Simulation summary

At the PBEsol on HSE06 geometries level, interstitial N in wurtzite GaN [P63mc] (charge 0, spin 1/2, about Cs symmetry, nucleus: Ga with 4 N at 1.97 to 2.07 Å, 3.41 Å from the atom with the most spin) (remark: the isotropic part lacks core polarization) shows an A_iso(⁶⁹Ga) of -17.9 MHz and an anisotropic part (A∥ − a_iso)/2 of the ⁶⁹Ga hyperfine interaction of 0.23 MHz.